First-principles data

formula & space group & method & result \\
\hline
ErK₃Sb₂O₆ & P3̄m1 & r²SCAN & mean Bader charge (K) 0.83 e; mean Bader charge (Er) 2.24 e; mean Bader charge (Sb) 1.73 e; mean Bader charge (O) -1.37 e \\
Ru₅Nb₄Sc & P4/mmm & r²SCAN & resistivity times mean free path along worst axis 25.3 ×10⁻¹⁶ Ω m²; spin polarisation of current -2 % \\